compound	symmetry	functional	density of states within about 0.2 eV of the Fermi energy [states/eV per atom]
ScTa2Sn4	I4/mmm	r2SCAN+D3(BJ)-ATM	0.680